chalcopyrite N2NaP by r2SCAN → modulus of elasticity in shear 92.6 GPa, Young's modulus E 228 GPa